* Co at the coincidence interface of Rh(111) with N-terminated TiN(111), one solute atom per 1.00 nm², matched at 16:13 surface cells, rotated by 13.9°, TiN strained by -0.4% and -0.4%: PBEsol (remark: the same calculation in r2SCAN missed its lab check; an idealized interface, with no sites tried inside the TiN) Rice-Wang change in work of separation per solute atom, solute on the Rh fracture surface (negative if embrittling) 0.09 eV
* Si(100)-(2×1), with one H on each dimer atom, Cl atom (bonded to Si of the surface) of reacted PCl3 (split into Cl2P (on Si) and Cl (on Si)), coverage 0.85 per nm²: r2SCAN ΔSCF on r2SCAN+rVV10 geometries (remark: not checked against measurements; other products may be lower) Cl 2p3/2 binding energy shift relative to Cl bonded to P in gas-phase PCl3 -2.44 eV, Cl 2p3/2 CLS in the initial-state approximation, relative to Cl bonded to P in isolated PCl3 molecules -0.80 eV, Cl 2p3/2 final-state shift (screening part only) vs. P-bonded Cl in PCl3(g) -1.64 eV
* bare (110) face of molybdenum, MoCl5 adsorbed on a full inhibitor layer of HCOOH (bound by HCOOH → CHO2* + ½ H2; 7.2 per nm²), 1.54 nm² supercell: rev-vdW-DF2//r2SCAN+rVV10 (remark: not checked against measurements; the adsorbed precursor is ionized, so this holds only at about one per cell) molecular adsorption energy (negative if bound) -1.40 eV
* two-atom system of uncharged P and Ca in free space, lowest electronic state found, unrestricted calculation: scalar-relativistic r2SCAN total spin squared ⟨S²⟩ at an interatomic distance of 0.45 Å 0.75, total spin squared ⟨S²⟩ at an interatomic distance of 0.5 Å 0.75, total spin squared ⟨S²⟩ at an interatomic distance of 0.6 Å 0.76, total spin squared ⟨S²⟩ at an interatomic distance of 0.7 Å 0.76, total spin squared ⟨S²⟩ at an interatomic distance of 0.8 Å 8.78, total spin squared ⟨S²⟩ at an interatomic distance of 0.9 Å 0.77
* dissociation step HCp(ad) → Cp(ad) + H(ad) on the Al/Ni termination of NiAl(110): r2SCAN+rVV10//rev-vdW-DF2 (remark: not checked against measurements) reaction energy for separately adsorbed reactants and products -0.38 eV
* polar orthorhombic (Pca21) ZrO2 with Sc on 6.25% of the cation sites and F on 3.12% of the anion sites, zero stress, single Zr30Sc2O62F2 SQS, lowest-energy unconstrained switching path found, 32 f.u. reversed: r2SCAN+rVV10 V‡ per cation site 33.53 Å^3, calculated energy gap (at the transition state) 4.34 eV
* Pt [Fm-3m], (110) surface, 15.3 Å slab, relaxed in the 1×1 cell, cut between atomic planes 1.39 Å apart, for the Pt atom 1.16 Å below the outermost atom: r2SCAN (remark: a lower, probably false magnetic state was set aside) outward displacement from the ideal bulk position 0.09 Å, in-plane displacement from the bulk position 0.00 Å, Bader effective charge Q 0.01 e, nearest-neighbour Pt-Pt distance 2.676 Å
* reaction in which H2O2 in water oxidizes the silicon–germanium bond of the SiGe model cluster SiH(GeH3)2-GeH3, oxidation by a one-step mechanism, 1 mol dm⁻³ etchant, 3 explicit water molecules added: PBE0-D3(BJ)/SMD//B3LYP-D4 (remark: this method missed its lab check) reactant-complex free energy at 25 °C, referenced to the free reactants 28.4 kJ/mol, Gibbs energy of the transition state relative to the separated reactants (Si-O forms, Ge-O forms, Si-Ge breaks, O-O breaks and 3 H transfers, 25 °C) 125.5 kJ/mol, product-complex free energy at 25 °C, referenced to the free reactants -365.7 kJ/mol
* the gas-phase protolysis Ir(acac)(cod) + HI → Ir(cod)I + Hacac, Hacac: acetylacetone (enol), acac: acetylacetonate, cod: 1,5-cyclooctadiene: transition-state theory with Eckart tunneling on PW6B95-D3(BJ)//ωB97X-D3(BJ) (remark: the same calculation in ωB97M-V missed its lab check on rates) log10 k at 100 °C (high-pressure limit, k in cm³ molecule⁻¹ s⁻¹) -17.4, log10 k at 200 °C (high-pressure limit, k in cm³ molecule⁻¹ s⁻¹) -16.6, log10 k at 300 °C (high-pressure limit, k in cm³ molecule⁻¹ s⁻¹) -16.1, log10 k at 400 °C (high-pressure limit, k in cm³ molecule⁻¹ s⁻¹) -15.7
* AlMe2Cl adsorbed on bare β-Si3N4(0001), non-dissociative adsorption, θ = 0.67 nm⁻²: HSE06-D3//r2SCAN+rVV10 (remark: not checked against measurements; the surface is metastable, as it has a lower form; at best metastable, as a reacted form is lower in r2SCAN+rVV10) E_ads (vs. ½ [AlMe2Cl]2) -3.72 eV
* aqueous reaction of water with the SiO2 model cluster SiF3-OSi(OSiH3)3 that breaks the Si–O bond, extra explicit H2O: 3, medium: pure water, mechanism: associative: r2SCAN-D4/SMD//B3LYP-D4 (remark: this method missed its lab check) Δ‡G at 25 °C (greatest increase from the reactants or any preceding local minimum) 36.5 kJ/mol, log₁₀(k_TST/s⁻¹) per bond (pure H₂O, 25 °C) 6.4
* rhombohedral BaTiO3 [R3m], fluorine at an interstitial site: HSE06 (remark: a lower state may be missing; the host's gap is unsure; this method missed its lab check) trap level Et − Ev (+/-) 2.81 eV, trap depth Ec − Et (+/-) 1.48 eV
* gas-phase dissociation IrCp(NCMe)⁺ → IrCp + MeCN⁺, NCMe: acetonitrile: ωB97M-V//ωB97X-D3(BJ) (remark: not checked against measurements) dissociation energy (T = 0 K) 8.00 eV
* N_i in an a-SiO2 stack between TiN(001) electrodes with 1.7 O/nm² in excess, interface #1, 2.0 Å from the electrode's outermost atomic layer, 8.6×10¹³/cm²: r2SCAN (remark: one site in one model; another form of the defect shifts it differently; only its sign was checked against measurements) shift in electron barrier height (positive if the EWF increases) 0.25 eV
* Ca3Pd2 [R-3], r²SCAN geometry: LAK ρ₀λ product along a (constant mean free path approximation) 34.7 ×10⁻¹⁶ Ω m², c-axis ρ₀λ figure of merit in the constant-mean-free-path approximation 25.8 ×10⁻¹⁶ Ω m², ρλ product (constant mean free path, from the direction-averaged conductivity) 31.1 ×10⁻¹⁶ Ω m²
* amorphous gallium-zinc oxide (1:1 Ga:Zn), Zn atom (bonded to 4 O; 3.65 Å from the defect) at an O vacancy holding one H (charge -1; as H on metal; the missing O was bonded to 2 Ga and 2 Zn; nearest metals Ga at 1.5 Å, Ga at 1.6 Å, Zn at 1.9 Å, Zn at 2.4 Å and Zn at 2.9 Å): r2SCAN (remark: not checked against measurements; a learned potential made the glass; metals trap two of the electrons, and in HSE06 such forms are almost never as stable as charge +1; without the cell's charged background, about 0.2 eV higher per unit of positive charge; with the core hole its sign may differ) initial-state Zn 1s binding energy relative to the average for zinc in the defect-free film -0.11 eV, ΔEB(Zn 1s, initial state) with respect to the same site in the defect-free cell 0.22 eV
* CoSi2, open step along [11-2] on the (111) surface, fluorite structure, unreconstructed, terrace ending in a whole Si-Co-Si layer, one layer high, from the vicinal (153) surface with terraces 5.6 Å wide, third lowest-energy edge termination in PBEsol at midway chemical potentials, whose least coordinated atom is Co with 4 neighbours, with 1 fewer Si atom per period than the crystal and its terraces would have: PBEsol (remark: the same calculation in r2SCAN+rVV10 missed its lab check) step-edge formation energy per repeat (Δμ at the centre of the window between the elemental limits) 2258 meV, step energy per unit length at chemical potentials midway between the pure-element limits 347.0 meV/Å, E_step per period (Co-rich, μ_Co = μ of pure Co) 1820 meV, E_step per period (Si-rich, μ_Si = μ of pure Si) 2696 meV
* InGaZnO4 [P2/m], antisite zinc on the gallium sublattice, Ga and Zn ordered in rows, charge 0, spin 1/2, about Cs symmetry, nucleus: O with 1 Ga at 1.94 Å and 2 Zn at 2.07 Å, with the most spin: PBEsol on HSE06 geometries isotropic ¹⁷O hyperfine constant A_iso -17.9 MHz, ¹⁷O axial hyperfine parameter b with A∥ = a + 2b -56.9 MHz, ¹⁷O nuclear quadrupole coupling e²Qq/h -3.78 MHz, net unpaired spin inside the atomic Voronoi polyhedron 0.385 electrons
* slab of GaN(10-10) with one NH2 adsorbed at each top-layer Ga site and one H at each top-layer N site, etch step *NH + HCl(g) → Cl (on 1 Ga) + *NH-H (HCl splitting its H-Cl bond), 0.99 nm² surface cell: r2SCAN+rVV10 (remark: the saddle covers only a later part of the step) zero-point correction to the activation barrier (from the start of the path) 0.03 eV, ΔZPE (separated reactants → TS) 0.15 eV
* nitrogen substituting for oxygen in amorphous indium gallium oxide with In:Ga = 1:1, fourfold O site in the pristine host with Ga at 2.02 Å and In at 2.09, 2.17 and 2.33 Å, EF = EC, ½N2 and ½O2 as references: r2SCAN (remark: a learned potential made the glass; not checked against measurements, and a related check on crystals missed; one site in one model) formation energy at charge +1 5.95 eV, formation energy at charge -1 3.35 eV
* SrO termination of the clean tetragonal SrTiO3(001) surface, etch step SF4(g) → F (on 2 Sr) + F (on 3 Sr and 1 Ti) + SF2 (on 2 O and 2 Sr) (SF4 breaking its S-F bond), 1.21 nm² surface cell: r2SCAN+rVV10 (remark: the saddle covers only a later part of the step) ΔZPE of the transition state relative to the separated reactants -0.01 eV
* α-Co, scandium substitutional: RPBE (remark: this method missed its lab check) minimum principal component of the elastic dipole tensor (positive = expansive) 9.1 eV, intermediate eigenvalue of the elastic dipole tensor (positive for lattice expansion) 9.1 eV, elastic dipole tensor, max. principal value (> 0 for expansion) 11.4 eV
* rutile TiO2 with 1 Si for Ti in 8 formula units, (110) film clamped to the lattice of SnO2, space group P1: DD-PBE0 on r2SCAN+rVV10 geometries (remark: not checked against measurements; for one orientation of the dopants) calculated energy gap 3.83 eV
* (110) surface of MgF2, reaction MgCl* + F* → Mg vacancy + MgFCl(g) at a top Mg atom (originally bonded to 5 F), 1.58 nm² surface cell: rev-vdW-DF2//r2SCAN+rVV10 (remark: not checked against measurements; a state may be metastable) desorption energy of the etching product 4.38 eV
* NaTl-type LiIn, r²SCAN geometry: r2SCAN + SOC + Boltzmann transport with a constant mean free path (remark: not checked against measurements; the lattice has imaginary phonons at 295 K in one or more functionals) transverse ordinary magnetoresistance Δρ/ρ0 (three-axis mean, B × mean free path = 100 T·nm) 4.2 %, transverse ordinary magnetoresistance Δρ/ρ0 (three-axis mean, B × mean free path = 1000 T·nm) 140 %, longitudinal orbital MR ratio [ρ(B) − ρ(0)]/ρ(0) at Bℓ = 100 T nm, three-axis mean 2.5 %, longitudinal orbital MR ratio [ρ(B) − ρ(0)]/ρ(0) at Bℓ = 1000 T nm, three-axis mean 58 %
* CHC overlayer on tetragonal MoSi2(112) with Si termination, surface cell area 1.24 nm²: optB88-vdW//rev-vdW-DF2 (remark: not checked against measurements; the surface itself rearranges) E_f per adsorbate at 9.7 nm⁻² (average, referenced to CH4(g) and H2(g)) 3.20 eV, E_f per adsorbate at 12.1 nm⁻² (average, referenced to CH4(g) and H2(g)) 3.52 eV
* LaIr2As2 [P4/nmm], r²SCAN geometry: r2SCAN + Boltzmann transport with a constant mean free path (remark: this method missed its lab check) apparent Hall density at T = 295 K based on the magnitude of the average RH 2.43 ×10²² cm⁻³, 295 K Hall mobility per nm of MFP 1.25 cm² V⁻¹ s⁻¹
* initially bare bixbyite In2O3(111) surface after replacement of 3.4 O/nm² with Cl (2 Cl per O replaced), reaction O(surface) + 2 HCl(g) → 2 Cl(surface) + H2O(g), 1.78 nm² surface cell: (RPA+rSE)@PBEsol//r2SCAN+rVV10 (remark: not checked against measurements; a rebuilt layer, which a real surface needn't reach) mean reaction energy between zero coverage and this coverage -2.06 eV
* gaseous HfOI2⁺, doublet, cation of: diiodooxohafnium: ωB97X-D3(BJ) Hirshfeld charge on Hf 0.99 e, Hirshfeld charge on O -0.39 e, Hirshfeld charge on each I atom 0.20 e, Hirshfeld spin population on the Hf atom 0.00, Hirshfeld spin population on the O atom 0.00, Hirshfeld Nα − Nβ for each I atom 0.50
* CuAl2(211) slab [I4/mcm], outer planes as cut: Al/Al/Al/Al at depths of 0.0/0.3/0.4/0.7 Å, axes: 6.0 × 6.0 × 4.9 Å: optB88-vdW//rev-vdW-DF2 (remark: not checked against measurements) surface energy per unit area (at mid-range chemical potentials) 1.06 J m-2
* BH2N(C(CH3)(NCH3))(CH3) adsorbed on Rh(111): detailed balance with unit sticking on RPBE//rev-vdW-DF2 (remark: the same calculation in rev-vdW-DF2 missed its lab check on binding energies) log10(k_des/s⁻¹) at 200 °C 9.5, log10(k_des/s⁻¹) at 300 °C 11.2, log10(k_des/s⁻¹) at 400 °C 12.4
* encounter complex for gas-phase conversion of Si(OCH3)4 and AlH3 into SiH(OCH3)3 and AlH2(CH3O) by ligand exchange, singlet spin state: r2SCAN-D4//ωB97X-D3(BJ) (remark: not checked against measurements) enthalpy relative to the separated reactants at 298 K -97.5 kJ/mol